{"formula": "Rh₂ZrGa", "sg": "I4/mmm, no. 139", "xc": "DFT (r2SCAN)", "heat of formation [eV/atom]": -0.95}
{"formula": "ScNb3C4", "sg": "Pm-3m", "xc": "DFT (r2SCAN)", "heat of formation [eV/atom]": -0.71}
{"formula": "argentic oxide", "sg": "Pm3̄m, no. 221", "xc": "DFT (r2SCAN)", "heat of formation [eV/atom]": 0.08, "measured": "AgO (P21/c): formation enthalpy = -3 kcal/mol (298 K)"}
{"formula": "MgBe₂F₆", "sg": "C2, no. 5", "xc": "DFT (r2SCAN)", "heat of formation [eV/atom]": -3.52}
{"formula": "Ba₂IrPtBr", "sg": "P6̄m2, no. 187", "xc": "r²SCAN+rVV10", "heat of formation [eV/atom]": -1.20}
{"formula": "lithium metagermanate", "sg": "C2/c, no. 15", "xc": "DFT (r2SCAN)", "heat of formation [eV/atom]": -2.13}
{"formula": "Mg₂Ga₂Se₅", "sg": "Imm2, no. 44", "xc": "DFT (r2SCAN)", "heat of formation [eV/atom]": -1.01}
{"formula": "Ag4Te5Se3", "sg": "P-3m1", "xc": "r²SCAN+rVV10", "heat of formation [eV/atom]": 0.00}
{"formula": "potassium tellurate(IV)", "sg": "P2₁/c, no. 14", "xc": "r²SCAN+rVV10", "heat of formation [eV/atom]": -1.68}
{"formula": "TlHCl₂", "sg": "I4/mcm, no. 140", "xc": "DFT (r2SCAN)", "heat of formation [eV/atom]": -0.90}
{"formula": "Cs₂Li₂TiO₄", "sg": "P1̄, no. 2", "xc": "hybrid DFT (HSE06)", "heat of formation [eV/atom]": -2.29}
{"formula": "ScTaS₄", "sg": "I4̄, no. 82", "xc": "DFT (r2SCAN)", "heat of formation [eV/atom]": -1.31}